DFT results

Calculations on the reaction AlH2Cl* → AlHCl* + H* on Al/Ir-terminated IrAl(110) with r2SCAN+rVV10//rev-vdW-DF2 (remark: the same calculation in rev-vdW-DF2 missed its lab check) yield a saddle-point energy with respect to the gaseous reactant of -4.08 eV. With optB88-vdW//rev-vdW-DF2, we obtain for the reaction chd* → cyclo[CH2CHCHCHCHCH]* + H* on Mo(110) precovered with 10.7 H per nm² (1.12 nm² cell, chd: 1,3-cyclohexadiene) (remark: the same calculation in rev-vdW-DF2 missed its lab check on clean surfaces' barriers; any barrier to entering the layer is left out) a saddle-point energy with respect to the gaseous reactant of -1.88 eV. With RPBE//rev-vdW-DF2, we obtain for the reaction SiH3N(CH3)2* → N(CH3)2* + SiH3* on Si-terminated NiSi2(111) (remark: only an estimate, as no saddle converged) a saddle-point energy with respect to the gaseous reactant of 0.56 eV. With RPBE//rev-vdW-DF2, we obtain for the reaction HCl* → Cl* + H* on Rh(111) precovered with 7.9 CO per nm² (1.01 nm² cell) (remark: any barrier to entering the layer is left out) a saddle-point energy with respect to the gaseous reactant of 0.74 eV. Calculations on the reaction Ru(EtCp)2* → Ru(EtCp)* + (EtCp)* on Ru(0001) with RPBE//rev-vdW-DF2 (remark: the path may rise further; only an estimate, as no saddle converged) yield a saddle-point energy with respect to the gaseous reactant of 2.59 eV. Calculations on the reaction SiF4* → SiF3* + F* on Ir(211) precovered with 16.4 Si per nm² (1.09 nm² cell) with rev-vdW-DF2 (remark: this method missed its lab check on clean surfaces' barriers; the layer is metastable) yield a saddle-point energy with respect to the gaseous reactant of 0.49 eV and a ΔΔE_TS (covered − clean, each vs. gas phase) of 0.01 eV. Calculations on the reaction SiF2I2* → SiFI2* + F* on Si-terminated hexagonal MoSi2(10-11) with RPBE//rev-vdW-DF2 yield a saddle-point energy with respect to the gaseous reactant of 1.30 eV. With r2SCAN+rVV10//rev-vdW-DF2, we obtain for the surface reaction HCHO(ads) → CH2(ads) + O(ads) on C49-TiSi2(021) with Si termination (lattice parameters a < c < b) (remark: the same calculation in rev-vdW-DF2 missed its lab check) a saddle-point energy with respect to the gaseous reactant of -1.44 eV. With RPBE//rev-vdW-DF2, we obtain for the reaction SiH2I2* → SiHI2* + H* on Co/Si-terminated CoSi(100) (remark: it probably has a faster way to split; an earlier saddle may be higher) a saddle-point energy with respect to the gaseous reactant of -0.61 eV. With optB88-vdW//rev-vdW-DF2, we obtain for SiCl3N(C(CH3)(NCH3))(CH3)* → SiCl2N(C(CH3)(NCH3))(CH3)* + Cl* on the Ru/Si-terminated (110) surface of CsCl-type RuSi (remark: the same calculation in rev-vdW-DF2 missed its lab check) a saddle-point energy with respect to the gaseous reactant of -0.06 eV. With r2SCAN+rVV10//rev-vdW-DF2, we obtain for the formation of Al(CH3)2* and CH3* from Al(CH3)3* on the Al/Ni-terminated (110) facet of NiAl already carrying 22.4 Ni adatoms per nm² (0.94 nm² cell) (remark: the same calculation in rev-vdW-DF2 missed its lab check on clean surfaces' barriers; the surface itself rearranges; may include the slab's own magnetism) a saddle-point energy with respect to the gaseous reactant of -2.47 eV and a ΔΔE_TS (covered − clean, each vs. gas phase) of -1.45 eV.